DFT results

Crystal	Space group	Method	Density of states within about 0.4 eV of the Fermi level [states/eV per atom]
Ag1 As2 Au1 Ba2	No. 187	HSE06	0.032